1. Pt(CH$_3$)$_2$(CO) dissociation into Pt(CH$_3$)$_2$ and CO on the Si-terminated (011) surface of PtSi (lattice axes b < a < c): rev-vdW-DF2 Pt-C distance in the transition state (breaking bond) 3.14 Å, magnitude of the transition state's imaginary frequency (rigid slab) 7 cm-1, net Bader charge on the adsorbate in the transition state -1.02 e, zero-point correction to the forward barrier -0.04 eV